| Formula | Symmetry | Case | Method | Computed band gap [eV] | observed |
|---|---|---|---|---|---|
| TiPt2SeTe5 | P3m1 | - | DFT-PBE | 0.00 | - |
| diaspore (HAlO2) | Pnma | - | PBEsol+D3(BJ) | 6.03 | - |
| LaYAl2O6 | P-3m1 | - | HSE06@PBE | 5.04 | - |
| Y2SSe2 | P-6m2, No. 187 | ε_biax = +1% in the (0001) plane | DFT-PBE | 0.88 | - |
| ordered Hf0.25Zr0.5Ti0.25Si | Pm, No. 6 | - | revTPSS | 0.00 | - |
| Sc2InN3 | I4/mmm, No. 139 | - | rSCAN | 0.96 | - |
| hexagonal zinc sulphide | - | - | DFT-PBEsol | 1.94 | band gap 3.91 eV (2H, 2 K, gap at Gamma) |
| Ga3SbS4 | I4/mmm, No. 139 | ε_biax = -1.5% in the (001) plane | DFT-PBE | 0.00 | - |
| WC-type hafnium nitride | - | - | PW91 | 0.00 | HfN (Fm-3m): band gap 0 eV (a metal, no gap) |
| calomel (mercury(I) chloride) | - | ε_biax = +1% in the (100) plane | HSE06@PBE | 3.24 | unstrained HgCl (I4/mmm): band gap 3.5 eV |
| AlInN2 | P3m1 | - | PBE+SOC | 0.98 | Al0.5In0.5N (alloy, wurtzite, P63mc): optical gap 2.56 eV (film, sputtered on sapphire, degenerate n-type 10^20-10^21 cm-3, Burstein-Moss shifted) |
| 27R-silicon carbide | - | [1-100] axis strained uniaxially by -0.75% | DFT-PBE | 1.92 | unstrained SiC (21R): band gap 2.85 eV (4 K, indirect, exciton energy gap (exciton binding energy not added)) |
| Pb2F2ClBr | P4mm, No. 99 | [100] axis strained by +3%, remaining dimensions unchanged | optB86b-vdW | 2.92 | - |
| ordered Mg0.5Zn0.5O | P3m1, No. 156 | - | PBE0@PBE | 4.14 | Mg0.5Zn0.5O (alloy): band gap 4.5 eV (film) |
| BaPbTi2O6 | P4/mmm, No. 123 | ε_biax = +2% in the (110) plane | DFT-PBE | 1.72 | - |
| TaAl | P4/mmm, No. 123 | at the lattice parameters of VAl | WC | 0.00 | unstrained TaAl (phase not stated): band gap 0 eV (metallic, no gap) |
| ordered In0.625Ga0.375S | C2, No. 5 | - | HSE06@PBE | 0.76 | - |
| Ca3NAs | Pnma, No. 62 | - | DFT (LDA) | 0.79 | - |
| ordered Sn0.25Ge0.5Si0.25O2 | Pm, No. 6 | [010] axis strained uniaxially by -4.5% | HSE06@PBE | 3.98 | - |
| KCuH3 | I4/mcm, No. 140 | ε_biax = +3% in the (001) plane | DFT-r2SCAN | 0.00 | - |
| Rb3TaO8 | I-42m, No. 121 | [100] axis strained uniaxially by -1.2% | DFT-r2SCAN | 3.79 | - |
| VTaTiC3 | P3m1, No. 156 | - | DFT-PBEsol | 0.00 | - |
| PtPdSi2 | Pmn21, No. 31 | [100] axis strained uniaxially by +0.8% | DFT-PBE | 0.00 | - |
| Sc3Ga2AlN6 | Cm, No. 8 | under biaxial strain of +1.6% in the (100) plane, other dimensions fixed | DFT-PBE | 2.22 | - |
| ordered In0.5Al0.5Sb | P-4m2, No. 115 | under biaxial strain of -2.25% in the (001) plane, other dimensions fixed | GW (G0W0@PBE) | 1.13 | - |
| GeSi5C6 | P31m, No. 157 | - | HSE06@PBE | 3.28 | - |
| SrMnSO2 | P4/mmm, No. 123 | - | DFT-PBEsol | 0.00 | - |
| Mo3CrN4 | C2/m, No. 12 | under an applied pressure of 5 GPa | HSEsol | 0.00 | - |
| Sn2PbSi5 | Cmm2, No. 35 | at the lattice parameters of Sn2GeSi5 | SCAN | 0.00 | - |
| AuPAsI | Pmm2 | - | RPBE | 0.00 | - |
| ordered Ga0.5Al0.5N | P3m1, No. 156 | - | GW (G0W0@PBE) | 4.06 | - |
| BiLiOS | P4/nmm, No. 129 | - | DFT-HSE06 | 2.39 | - |